Computed values

Fr$_2$TlBr$_4$ in I4/mmm by r2SCAN+rVV10 => interband contribution to ε$_2$ at 3 eV 0.57, interband contribution to ε$_2$ at 5 eV 0.27
Ti3P2 in Pnma by DFT (r2SCAN) => first-neighbor distance r(Ti–P) 2.45 Å
Tl$_3$TiBr$_7$ in Cm by r2SCAN+rVV10 => first-neighbor distance r(Ti–Br) 2.49 Å, first-neighbor distance r(Tl–Br) 2.94 Å
CsAgS in Cmcm by r2SCAN + SOC => r2SCAN band gap with spin-orbit coupling 2.36 eV